DFT results

When the (001) facet of monoclinic Ni₅Pt₃ in P2/m is calculated with DFT (r2SCAN), the E_surf is 1.6 J/m2. When the (100) facet of monoclinic Ba₃SrSi₂ in P2₁/m is calculated with DFT (PBEsol), the E_surf is 0.5 J/m2. We ran DFT (r2SCAN) on the (331) facet of cubic Pm₂Ti₂O₇ in Fd3̄m and found that its E_surf is 1.2 J/m2. When the (101̄0) facet of trigonal Rb₂In₄Se₇ in P31c is calculated with r2SCAN+rVV10 (remark: perhaps lowered by a distortion), the E_surf is 0.5 J/m2.